{"formula": "CaPtSi2", "sg": "Cmcm, orthorhombic", "xc": "r²SCAN", "interband ε2 (0.5 eV)": 25, "interband ε2 (0.75 eV)": 27, "interband ε2 (1 eV)": 29, "interband ε2 (1.25 eV)": 26, "interband ε2 (1.5 eV)": 20, "interband ε2 (2 eV)": 13}
{"formula": "La2NiIr2", "sg": "Immm, orthorhombic", "xc": "r²SCAN", "interband ε2 (3 eV)": 14, "interband ε2 (5 eV)": 9.1}
{"formula": "Ba2Zn3In4Ge", "sg": "P-4m2", "xc": "r²SCAN", "interband ε2 (0.5 eV)": 87, "interband ε2 (0.75 eV)": 48, "interband ε2 (1 eV)": 26, "interband ε2 (1.25 eV)": 22, "interband ε2 (1.5 eV)": 25, "interband ε2 (2 eV)": 18}
{"formula": "CaRhIrAl2", "sg": "P4/nmm, tetragonal", "xc": "r²SCAN", "interband ε2 (0.5 eV)": 64, "interband ε2 (0.75 eV)": 51, "interband ε2 (1 eV)": 28, "interband ε2 (1.25 eV)": 25, "interband ε2 (1.5 eV)": 28, "interband ε2 (2 eV)": 22}
{"formula": "InTaSe2", "sg": "P-6m2, hexagonal", "xc": "r²SCAN", "interband ε2 (3 eV)": 8.6, "interband ε2 (5 eV)": 12}
{"formula": "BaIr2Zn5", "sg": "Immm, orthorhombic", "xc": "r²SCAN", "interband ε2 (0.5 eV)": 59, "interband ε2 (0.75 eV)": 33, "interband ε2 (1 eV)": 23, "interband ε2 (1.25 eV)": 21, "interband ε2 (1.5 eV)": 23, "interband ε2 (2 eV)": 17}
{"formula": "BaPd2Ge", "sg": "Cmcm, orthorhombic", "xc": "r²SCAN", "interband ε2 (3 eV)": 9.6, "interband ε2 (5 eV)": 5.2}
{"formula": "La2AgIn", "sg": "P4/mmm", "xc": "r²SCAN", "interband ε2 (0.5 eV)": 36, "interband ε2 (0.75 eV)": 27, "interband ε2 (1 eV)": 42, "interband ε2 (1.25 eV)": 36, "interband ε2 (1.5 eV)": 25, "interband ε2 (2 eV)": 18}
{"formula": "Nb5GaB2", "sg": "I4/mcm, tetragonal", "xc": "r²SCAN", "interband ε2 (0.5 eV)": 64, "interband ε2 (0.75 eV)": 45, "interband ε2 (1 eV)": 36, "interband ε2 (1.25 eV)": 35, "interband ε2 (1.5 eV)": 29, "interband ε2 (2 eV)": 23}
{"formula": "Ni3Ir", "sg": "I4/mmm, tetragonal", "xc": "r²SCAN", "interband ε2 (3 eV)": 16, "interband ε2 (5 eV)": 4.9}
{"formula": "ScHfRh2", "sg": "Fm-3m, cubic", "xc": "r²SCAN", "interband ε2 (0.5 eV)": 60, "interband ε2 (0.75 eV)": 22, "interband ε2 (1 eV)": 9.9, "interband ε2 (1.25 eV)": 8.9, "interband ε2 (1.5 eV)": 11, "interband ε2 (2 eV)": 8.4}
{"formula": "ZrPdCuAl", "sg": "F-43m, cubic", "xc": "r²SCAN", "interband ε2 (3 eV)": 9.6, "interband ε2 (5 eV)": 13}